First-principles data

tulameenite (CuPt2Fe); r2SCAN; centre of the filled Cu d states: -2.84 eV